With PBEsol, we obtain for triclinic Ba4Sn3GeO12 (space group P1, no. 1) (remark: doubtful: the cell and its end members may not have kept one structure) a ΔE_mix vs. P212121 BaGeO3 and P212121 BaSnO3 of 7.497 meV per atom.